At the r2SCAN level, hexagonal barium disilicide (BaSi2) (space group P6/mmm) shows a mean Bader charge (Ba) of 1.13 e and a mean Bader charge (Si) of -0.57 e.

According to r2SCAN, hexagonal BaRh3B2 (space group P6/mmm) has a shear modulus of 97.2 GPa, a Young's modulus of 248 GPa, a Poisson ratio of 0.28, a density of 9.19 g/cm³, a hydrostatic bulk modulus of 186 GPa and a universal anisotropy index of 0.23.

According to r2SCAN, tetragonal ordered Zr0.5Ti0.5Au2 (space group P4/mmm) has a mean interband ε2 from 800 to 2500 nm of 27.

According to r2SCAN, Sc5CAs2 (space group Pbam) has a nearest neighbours (Sc–C) of 2.22 Å and a nearest neighbours (Sc–As) of 2.70 Å.

According to r2SCAN, Pd5CuBi2 (space group Pmma) has a states at Fermi level with spin-orbit coupling of 0.52 per eV per atom.

According to r2SCAN, orthorhombic Ca3Pd2Zn2 (space group Pbcm) has a field gradient Vzz (Pd) of 8.66 ×10²¹ V/m², a field gradient's asymmetry (Pd) of 0.98, a quadrupole coupling size (Pd) of 138 MHz and a highest NQR line (Pd) of 36.7 MHz.

At the r2SCAN level, Mg2Co3Si (space group P63/mmc) shows a largest spin moment within a sphere of 1.64 μB and a best other order less best altermagnet of -172 meV per magnetic atom.

According to HSE06, rhombohedral NaPmSe2 (space group R-3m) (remark: 4f levels left out) has a computed least direct gap of 3.39 eV.

According to r²SCAN+rVV10, hexagonal C4H12ClP (space group P63mc) has a distance to the next valence band of 0.00 eV.

At the r²SCAN+U shifted to the HSE06 gap level, triclinic KFe2O4(O2) (space group P-1) shows a computed onset above band gap of 0.06 eV, an onset of direct absorption at 10 per μm of 2.05 eV, a direct absorption at 589 nm of 20 per μm and an efficiency of an ideal solar cell 0.5 μm thick by direct absorption of 22.6 %.

According to r2SCAN, monoclinic BaAl4O7 (space group C2/c) has an elastic constant (C44) of 53.9 GPa, an elastic constant (C55) of 47.0 GPa, an elastic constant (C66) of 33.4 GPa, an elastic constant (C15) of 6.0 GPa, an elastic constant (C25) of -0.6 GPa and an elastic constant (C35) of 3.2 GPa.

According to r²SCAN+U, triclinic CaMn2(P2O7)2 (space group P1) has an electron density of states mass of 9.9 m_e, an effective density of conduction states at 300 K of 7.8e+20 per cm³, a distance to the next conduction band of its spin of 0.01 eV, a hole mass of 22 m_e, a hole density of states mass of 9.0 m_e and an effective density of valence states at 300 K of 6.8e+20 per cm³.